First-principles data

[r2SCAN meta-GGA] Y8Ge3PSe4 (No. 166): plasma frequency ω_p = 2.83 eV, root-mean-square Fermi velocity = 6.95 ×10⁵ m/s, resistivity–mean free path product (ρλ) = 42.8 ×10⁻¹⁶ Ω m², plasma frequency along the direction where it is lowest = 2.74 eV, ħω_p (max) = 2.88 eV, ρ × λ (best axis) = 41.6 ×10⁻¹⁶ Ω m²
[r2SCAN meta-GGA] CrRuRhSi (chromium ruthenium rhodium silicide) (No. 216): Cr 3d contribution to N(E_F) in states per eV per Cr atom = 1.36, Ru 4d contribution to N(E_F) in states per eV per Ru atom = 1.19, Rh 4d contribution to N(E_F) in states per eV per Rh atom = 0.76, Si 3p contribution to N(E_F) in states per eV per Si atom = 0.16
[r2SCAN meta-GGA] Na2Mn2S3 (sodium manganese sulfide) (No. 15): largest local spin moment inside an integration sphere = 4.07 Bohr magnetons, ΔE (lowest non-altermagnetic order minus lowest altermagnetic order) = -14 meV per magnetic atom
[HSE06 hybrid DFT] Sr3PbSe4 (strontium lead selenide) (No. 47): calculated electronic band gap = 2.5 eV
[r2SCAN+rVV10] CaLuAuTe3 (calcium lutetium gold telluride) (No. 11): average Bader charge of Ca = 1.48 e, average Bader charge of Lu = 1.80 e, average Bader charge of Au = -0.39 e, average Bader charge of Te = -0.96 e
[r2SCAN meta-GGA] Sc-Co-Bi compound Sc5CoBi2 (No. 55): magnetization = 0.003 T, spin polarisation P(E_F) = -22 %
[HSE06 hybrid DFT] Ti2Ni2GaSb (titanium nickel gallium antimonide) (No. 122): calculated electronic band gap = 0.7 eV
[r2SCAN meta-GGA] Ba3EuPa2O9 (C2): E_f = -3.5 eV per atom
[r2SCAN shifted to the HSE06 gap] K2Zn5As4 (potassium zinc arsenide) (No. 63): calculated offset of the absorption onset above the band gap = 0.43 eV, optical absorption edge at 10 μm⁻¹ (direct transitions only) = 2.03 eV, α at 589 nm (direct transitions only) = 14 per μm, ideal solar cell efficiency for a 0.5 μm thick absorber with direct absorption only = 20.5 %
[r2SCAN meta-GGA] YPtAu2 (Cmcm): calculated electronic band gap = 0.0 eV
[r2SCAN meta-GGA] Cs3Mn2H9 (cesium manganese hydride) (No. 194): E_f = -0.2 eV per atom
[r2SCAN+rVV10] Na3NdEr2Te6 (sodium neodymium erbium telluride) (No. 12): m_e* (DOS) = 1.3 m_0, effective density of states in the conduction band at room temperature = 3.5e+19 cm⁻³, energy offset of the second conduction band from the first = 0.29 eV, valence-band hole effective mass = 0.53 m_0, density-of-states mass m_d* for holes = 1.0 m_0, valence band effective density of states N_v at room temperature = 2.6e+19 cm⁻³
[r2SCAN+rVV10] KTl3Np2Te6 (potassium thallium neptunium telluride) (No. 12): K 3p PDOS per atom integrated over occupied states = 6.0, normalized first moment of the occupied K 3p projected density of states about E_F = -13.94 eV, Tl 6s PDOS per atom integrated over occupied states = 1.8, normalized first moment of the occupied Tl 6s projected density of states about E_F = -4.88 eV, Tl 6p PDOS per atom integrated over occupied states = 1.2, Np 6d PDOS per atom integrated over occupied states = 2.2
[r2SCAN shifted to the HSE06 gap] BaPdPtO6 (barium palladium platinum oxide) (No. 149): n(E ⊥ c) at 589 nm = 0.51, refractive index n_c at 589 nm = 1.94
[r2SCAN+U] CsNiTc2O8 (cesium nickel technetium oxide) (No. 2): E_f = -1.7 eV per atom
[r2SCAN meta-GGA] RbTl2ScF6 (rubidium thallium scandium fluoride) (No. 14): m_e* (3° from c*) = 0.40 m_0, effective mass of electrons at an angle of 3° to the crystallographic a axis = 0.71 m_0, electron effective mass along b = 0.82 m_0
[r2SCAN meta-GGA] AgIrF5 (silver iridium fluoride) (No. 15), 193Ir Mössbauer parameters: isomer shift at Ir nuclei with respect to a metallic Ir absorber = -1.96 mm/s
[r2SCAN meta-GGA] Ti-Fe-Rh-Zn compound TiFeRh4Zn2 (No. 123): logarithmic derivative of the magnetic moment with respect to volume = 0.58, bulk modulus (K) = 210 GPa
[r2SCAN meta-GGA] VPd6Al (P4/mmm): plasma frequency ω_p = 3.30 eV, root-mean-square Fermi velocity = 3.22 ×10⁵ m/s, resistivity–mean free path product (ρλ) = 16.3 ×10⁻¹⁶ Ω m², plasma frequency along the direction where it is lowest = 2.12 eV, ħω_p (max) = 3.76 eV, ρ × λ (best axis) = 13.2 ×10⁻¹⁶ Ω m²
[r2SCAN meta-GGA] W2Mo5 (R-3m): avg. Bader vol. (W) = 16.9 Å3, avg. Bader vol. (Mo) = 15.2 Å3
[r2SCAN meta-GGA] Sc-Ni-Al-Sn compound Sc3NiAl3Sn2 (No. 189): elastic stiffness constant C11 = 139 GPa, elastic stiffness constant C12 = 63.9 GPa, elastic stiffness constant C13 = 55.4 GPa, elastic stiffness constant C33 = 171 GPa, elastic stiffness constant C44 = 74.7 GPa
[r2SCAN meta-GGA] Ti-Zn-Ga compound Ti6Zn5Ga (No. 65): shortest Ti–Zn distance = 2.68 Å, shortest Ti–Ga distance = 2.71 Å
[r2SCAN meta-GGA] ZrNiGe (P21/m): Zr 4d PDOS per atom integrated over occupied states = 3.1, normalized first moment of the occupied Zr 4d projected density of states about E_F = -2.63 eV, Ni 3d PDOS per atom integrated over occupied states = 8.9, normalized first moment of the occupied Ni 3d projected density of states about E_F = -2.21 eV, Ge 4s PDOS per atom integrated over occupied states = 1.3, normalized first moment of the occupied Ge 4s projected density of states about E_F = -9.60 eV
[r2SCAN meta-GGA] Nd2(CO3)3 (I213): E_f = -2.4 eV per atom
[r2SCAN meta-GGA] Sm3TaO7 (Cmcm): incompressibility = 169 GPa
[r2SCAN meta-GGA] Zr-Ti-In compound Zr4TiIn5 (No. 123): In 5p PDOS per atom integrated over occupied states = 2.3, normalized first moment of the occupied In 5p projected density of states about E_F = -2.89 eV
[r2SCAN+U] V4O7F5 (No. 1): m_e* = 2.90 m_0
[r2SCAN+rVV10] Sr2Sb3 (strontium antimonide) (No. 14): calculated electronic band gap = 0.3 eV
[r2SCAN meta-GGA] Y-Ag-Zn compound Y4Ag3Zn (No. 25): EFG tensor eigenvalue V_zz for Zn = 4.51 ×10²¹ V/m², EFG asymmetry parameter η at the Zn site = 0.13, absolute value of eQV_zz/h at the zinc nucleus = 13.3 MHz, highest nuclear quadrupole resonance frequency of zinc = 3.98 MHz
[r2SCAN+rVV10] Ti4SnTe8 (titanium tin telluride) (No. 166): Ti 3d PDOS per atom integrated over occupied states = 2.8, normalized first moment of the occupied Ti 3d projected density of states about E_F = -2.27 eV, Sn 5s PDOS per atom integrated over occupied states = 1.8, normalized first moment of the occupied Sn 5s projected density of states about E_F = -6.76 eV, Sn 5p PDOS per atom integrated over occupied states = 1.9, Te 5s PDOS per atom integrated over occupied states = 1.8
[r2SCAN meta-GGA] Zr-Mo-Pd compound Zr2MoPd (No. 123): imaginary dielectric function ε_2 (interband only) at 0.5 eV = 68, imaginary dielectric function ε_2 (interband only) at 0.75 eV = 58, imaginary dielectric function ε_2 (interband only) at 1 eV = 49, imaginary dielectric function ε_2 (interband only) at 1.25 eV = 33, imaginary dielectric function ε_2 (interband only) at 1.5 eV = 26, imaginary dielectric function ε_2 (interband only) at 2 eV = 24
[r2SCAN meta-GGA] Sc2Co2Ge (C2/c): ρ × λ (worst axis) = 58.3 ×10⁻¹⁶ Ω m²